Simulation summary

- O interstitial in a monoclinic HfO2(010) stack sandwiched between TiN(001) electrodes, with 7.5 more O atoms per nm², at interface 2, within the outer electrode plane, coverage 9.4×10¹³ cm⁻²: r²SCAN (remark: one site in one model; the defect moves or rebonds away from this site; includes a wider rearrangement of the stack; not checked against measurements) defect formation energy at the electrode Fermi level, referenced to O2 molecules -2.31 eV
- chlorine occupying one sulfur site in a single layer of 2H-MoS2 in vacuum with both in-plane lattice constants expanded by 2%: HSE (remark: a lower bound, as the guest's own compounds aren't counted; not checked against measurements) E_f (q = 0, Mo-rich, μ_Cl from Cl2 gas) -0.25 eV, E_f (q = 0, S-rich, μ_Cl from Cl2 gas) 1.20 eV
- amorphous SiO2 with 4.1 OH per nm², etch step (*O)2SiF2 + HF(g) + HF(g) → (*O)SiF3 + *OH + HF(g) (HF breaking the Si-O back bond, with a second HF as the proton's relay), at a site where one Si atom starts bonded to F at 1.58, F at 1.58, O at 1.59, O at 1.61 Å, 1.45 nm² cell: r2SCAN+rVV10 (remark: not checked against measurements; one patch of a glass that a learned potential made; one site of one small amorphous model; the reference surface relaxed to a lower form; the surface is metastable, as it has a lower form) initial-state coadsorption energy E_coads for both molecules (negative values indicate binding) -1.13 eV, ΔE_rxn (separated reactants → separated products) -0.31 eV, E_rxn at the best site found, isolated reactants to isolated products -0.53 eV, final-state energy before desorption, relative to the separated reactants -1.05 eV
- a 3-layer stack of MoSi2N4 in AbBcBbA BaAcAaB AbBcBbA stacking, sites lettered from the bottom, anions in capitals: rev-vdW-DF2 (remark: not checked against measurements) lattice constant (fixed at the monolayer value) 2.903 angstrom, interlayer adhesion energy per interface 25.44 meV/Å^2, electrostatic potential difference (vacuum above minus vacuum below) 0.0 mV, out-of-plane 2D polarisation (positive upwards) 0.000 pC/m
- the gas-phase ion-pair formation e⁻ + As(OH)2 → As(OH)⁺ + OH⁻ + e⁻: ωB97M-V//ωB97X-D3(BJ) (remark: not checked against measurements) reaction threshold energy from thermochemistry at 0 K 10.16 eV
- [Sr(NO3)(H2O)8]⁺(aq), capped square antiprismatic, singlet, ligand bound by 1 O; ligand, in any protonation state: nitrate: B3LYP-D4/C-PCM with no outer waters bond length r(O-H) at the H bearing the most positive charge 0.970 angstrom, ZPVE 536.2 kJ/mol, CN of Sr 9
- the aqueous reaction HCl + Si(OH)3(OHf(OH)3) → Si(OH)4 + HfCl(OH)3, undissociated molecules at 1 mol/L in pure water, no explicit solvent: PBE0-D3(BJ)/SMD//B3LYP-D4 (remark: checked against only a few measurements) ΔG of reaction (25 °C) -30.5 kJ/mol
- antipolar orthorhombic (Pbca) Hf0.5Zr0.5O2 with Al on 3.12% of the cation sites, Y on 3.12% of the cation sites and compensating vacancies on 1.56% of the O sites, stress-free, one quasi-random Hf15Zr15AlYO63 cell: DFT-LDA (remark: not checked against measurements) short lattice constant of the pseudocubic cell 4.971 angstrom, bpc (apc ≤ bpc ≤ cpc) 5.023 angstrom, longest pseudocubic axis 5.185 angstrom